Computed values

Mo2C (space group P-3m1) | RPA@r²SCAN | E_f -0.1 eV/atom [experimental value: Mo2C (β, hexagonal, P63/mmc): formation enthalpy -46 kJ/mol, or -0.159 eV/atom (298 K)]